DFT results

Calculations on monoclinic SrMg2PbTe4 (#10) with PBEsol yield a mean distance d_avg of the 6 nearest atoms from the Mg site of 2.991 Å.